Simulation summary

the aqueous conversion of [WO2(H2PO4)(OH)(H2O)2] (distorted octahedral, singlet, ligand bound by 1 phosphoryl O, protonated at phosphoryl O ×2) to [WO(H2PO4)(OH)3(H2O)] (octahedral, singlet, ligand bound by 1 phosphoryl O, protonated at phosphoryl O ×2) (balanced by liquid water; ligand, in any protonation state: phosphate) was studied in PBE0-D3(BJ)/SMD//B3LYP-D4 with no outer waters (remark: not checked against measurements), where its standard Gibbs energy change at 25 °C equals 4.6 kJ/mol.
the aqueous conversion of [Ti(H2PO2)(OH)3(H2O)2] (distorted octahedral, singlet, ligand bound by 1 O) to [Ti(H2PO2)(OH)3] (tetrahedral, singlet, ligand bound by 1 O) (balanced by liquid water; ligand, in any protonation state: hypophosphite) was studied in ωB97M-V/SMD//B3LYP-D4 with no outer waters (remark: not checked against measurements), where its standard Gibbs energy change at 25 °C equals 14.9 kJ/mol.
Within ωB97M-V/SMD//B3LYP-D4 with no outer waters, the aqueous conversion of [VO(C6H7O7)(OH)(H2O)]⁺ (distorted octahedral, singlet, ligand bound by 1 alcohol O and 2 carboxyl O, protonated at carboxyl O ×3) to [VO(C6H6O7)(H2O)2]⁺ (octahedral, singlet, ligand bound by 1 alcohol O and 2 carboxyl O, protonated at carboxyl O ×2) (balanced by liquid water; ligand, in any protonation state: citrate) (remark: not checked against measurements) is found to have a standard Gibbs energy change at 25 °C of 11.9 kJ/mol.
Within LC-ωPBE-D3(BJ)/SMD//B3LYP-D4 with no outer waters, the aqueous conversion of [MoO2(C6H4NO2)(OH)(H2O)] (distorted octahedral, singlet, ligand bound by 1 carboxyl O and 1 ring N) to [MoO2(C6H4NO2)(OH)] (trigonal bipyramidal, singlet, ligand bound by 1 carboxyl O and 1 ring N) (balanced by liquid water; ligand, in any protonation state: picolinate) (remark: not checked against measurements) is found to have a standard Gibbs energy change at 25 °C of 9.3 kJ/mol.
Within ωB97M-V/SMD//B3LYP-D4 with 12 explicit outer waters and a learned potential's vibrations, the aqueous conversion of [Hg(NH3)3(H2O)2]²⁺ (square pyramidal, singlet) to [Hg(NH3)3(H2O)]²⁺ (seesaw, singlet) (water in the balanced reaction taken as liquid) (remark: not checked against measurements; unsure by about 10 kJ/mol) is found to have a standard Gibbs energy change at 25 °C of 19.0 kJ/mol.
Within PBE0-D3(BJ)/SMD//B3LYP-D4 with no outer waters, the aqueous conversion of [Cu(C5H7O2)(OH)]⁻ (T-shaped, singlet, ligand bound by 2 carbonyl O) to [Cu(C5H7O2)(OH)]⁻ (linear, singlet, ligand bound by 1 carbonyl O) (ligand, in any protonation state: acetylacetonate) (remark: not checked against measurements) is found to have a standard Gibbs energy change at 25 °C of 0.2 kJ/mol.
Within r2SCAN-D4/SMD//B3LYP-D4 with no outer waters, the aqueous conversion of [Cr(OH)2(H2O)3] (square pyramidal, quintet) to [Cr(OH)2(H2O)2] (square planar, quintet) (balanced by liquid water) (remark: not checked against measurements) is found to have a standard Gibbs energy change at 25 °C of -12.8 kJ/mol.
Within r2SCAN-D4/SMD//B3LYP-D4 with no outer waters, the aqueous conversion of [Fe(NO3)3(H2O)2] (pentagonal bipyramidal, sextet, ligand bound by 5 O) to [Fe(NO3)3(H2O)2] (dodecahedral, sextet, ligand bound by 6 O) (ligand, in any protonation state: nitrate) (remark: not checked against measurements) is found to have a standard Gibbs energy change at 25 °C of -2.1 kJ/mol.